| Compound | Symmetry | System | Theory | Electronic density of states near the Fermi level (within about 0.4 eV) [states/eV per atom] |
|---|---|---|---|---|
| L12 AuCu3 | Pm-3m | In substituting for Cu, 1 in 24 | LDA | 0.279 |